Calculated properties

PET-OMat-S (machine-learned potential) gives Zn5S4Te (I-4m2, tetragonal) a lowest optical phonon at the zone centre (negative if imaginary) of 47.56 cm⁻¹. PBEsol gives Ga2Al2GeO8 (C2/m, monoclinic) a lowest optical phonon at the zone centre (negative if imaginary) of 112.7 cm⁻¹. PBEsol predicts that Li3Ga2AlO6 (C2/m) has a lowest optical phonon at the zone centre (negative if imaginary) of 154.5 cm⁻¹ and a mean electronic relative permittivity of 3.527. MACE-MPA-0+D3(BJ) (machine-learned potential) gives In8Te2Se5S (Pm, monoclinic) a lowest optical phonon at the zone centre (negative if imaginary) of 33.47 cm⁻¹.